{"formula": "Sr3LaO4", "sg": "C2/m", "xc": "hybrid DFT (HSE06)", "E_f [eV/atom]": -2.73}
{"formula": "Sc3Pt2Au", "sg": "P4/mmm", "xc": "revTPSS", "remark": "doubtful: it includes the strain energy of another functional's geometry", "E_f [eV/atom]": -1.04}
{"formula": "CuNi3In4", "sg": "Im-3m", "xc": "DFT-LDA", "E_f [eV/atom]": -0.10}
{"formula": "TiPtCuAl", "sg": "F-43m", "xc": "MS2", "remark": "doubtful: it includes the strain energy of another functional's geometry", "E_f [eV/atom]": -0.74}
{"formula": "ordered GaP0.8As0.2", "sg": "Imm2", "xc": "DFT (r2SCAN)", "E_f [eV/atom]": -0.50}
{"formula": "Cu2FeSiS4", "sg": "I-42m", "xc": "DFT (r2SCAN)", "remark": "not the ground state", "E_f [eV/atom]": -0.60}
{"formula": "TaWIr6", "sg": "P4/mmm", "xc": "PET-OMat-S (machine-learned potential)", "E_f [eV/atom]": -0.50}
{"formula": "Sc2ZrAgCu2Al3", "sg": "Amm2", "xc": "DFT-LDA", "remark": "doubtful: it includes the strain energy of another functional's geometry", "E_f [eV/atom]": -0.42}
{"formula": "SnAg4In3", "sg": "P-6m2", "xc": "DFT (r2SCAN)", "E_f [eV/atom]": 0.09}
{"formula": "Cd2SiTe4", "sg": "I-42m", "xc": "PET-MAD-S 1.6+D3(BJ) (machine-learned potential)", "E_f [eV/atom]": -0.33}
{"formula": "Pd2SiGeS8", "sg": "P-1", "xc": "HSE06+D3(BJ)", "E_f [eV/atom]": -0.51}
{"formula": "Zn4SnTe5", "sg": "I4/mmm", "xc": "r2SCAN+SOC", "remark": "doubtful: it includes the strain energy of another functional's geometry", "E_f [eV/atom]": -0.20}
{"formula": "Ag3Au2Zn", "sg": "P4/mmm", "xc": "DFT (PBEsol)", "E_f [eV/atom]": -0.04}
{"formula": "Au5Cu", "sg": "Pmmm", "xc": "PET-MAD-S 1.6 (machine-learned potential)", "E_f [eV/atom]": -0.02}
{"formula": "Cu2CdSiSe2Te2", "sg": "C2", "xc": "DFT-LDA", "E_f [eV/atom]": -0.23}
{"formula": "Ta5NbC3", "sg": "P3m1", "xc": "MACE-MPA-0 (machine-learned potential)", "E_f [eV/atom]": -0.62}
{"formula": "MgCd3Zn3S7", "sg": "R3m", "xc": "DFT (r2SCAN)", "E_f [eV/atom]": -0.99}
{"formula": "Lu2CuO4", "sg": "Cmce", "xc": "DFT (PBEsol)", "E_f [eV/atom]": -2.57}
{"formula": "MgPb4Te2S2Se", "sg": "C2/m", "xc": "r2SCAN+rVV10", "E_f [eV/atom]": -0.72}
{"formula": "Ge7C", "sg": "Cm", "xc": "DFT (r2SCAN)", "E_f [eV/atom]": 0.28}
{"formula": "NaMgAs", "sg": "P-6m2", "xc": "PET-MAD-S 1.6 (machine-learned potential)", "E_f [eV/atom]": -0.59}
{"formula": "Sr2ScSbO6", "sg": "Fm-3m", "xc": "r2SCAN+D3(BJ)", "E_f [eV/atom]": -3.02}
{"formula": "HgGaAsS", "sg": "R3m", "xc": "DFT (PBEsol)", "E_f [eV/atom]": -0.30}
{"formula": "NaLiAg2HfS4", "sg": "P-42m", "xc": "vdW-DF3-opt1", "E_f [eV/atom]": -1.04}
{"formula": "Mn3V2O8", "sg": "P-1", "xc": "DFT (PBEsol)", "E_f [eV/atom]": -1.94}
{"formula": "ordered Mg0.5Zn0.5Se", "sg": "R-3m", "xc": "SCAN+rVV10", "E_f [eV/atom]": -0.92}
{"formula": "HfAu2Al", "sg": "Fm-3m", "xc": "hybrid DFT (HSE06)", "remark": "doubtful: it includes the strain energy of another functional's geometry", "E_f [eV/atom]": -0.53}
{"formula": "AlNb2B6", "sg": "P6/mmm", "xc": "BEEF-vdW", "E_f [eV/atom]": -0.48}
{"formula": "SrAu3Zn2", "sg": "P6/mmm", "xc": "DFT (PBEsol)", "E_f [eV/atom]": -0.46}
{"formula": "Al3TaO7", "sg": "C2221", "xc": "hybrid DFT (HSE06)", "E_f [eV/atom]": -2.66}
{"formula": "Li2AcAlSe3S", "sg": "Cm", "xc": "DFT (r2SCAN)", "E_f [eV/atom]": -1.69}
{"formula": "MgCdGe2As4", "sg": "I-4", "xc": "hybrid DFT (HSE06)", "remark": "doubtful: it includes the strain energy of another functional's geometry", "E_f [eV/atom]": -0.26}